| formula | symmetry | theory | result |
|---|---|---|---|
| VNiO4 | Cm | r²SCAN+U | K/μ 2.26; longitudinal sound velocity vL 6.22 km s⁻¹; transverse elastic wave velocity vt 3.28 km s⁻¹; vm 3.67 km s⁻¹; θ_Debye 508 K; minimum phonon thermal conductivity 1.5 W/m·K |
| CaMg10Ag2 | Fmmm | r²SCAN | C44 34.8 GPa; C55 15.1 GPa; C66 20.7 GPa |
| Ga2InNi2 | P-3m1 | r²SCAN | mean atoms-in-molecules (AIM) basin volume for Ni 13.6 Å3; mean atoms-in-molecules (AIM) basin volume for In 17.1 Å3; mean atoms-in-molecules (AIM) basin volume for Ga 15.6 Å3 |
| CaLaMgGa | F-43m | r²SCAN | C11 60.6 GPa; C12 29.4 GPa; C44 36.8 GPa |